GGA-PBEsol run on Bi2ScSbTe6, 2D sheet finished: calculated minimum direct band gap = 1.185 eV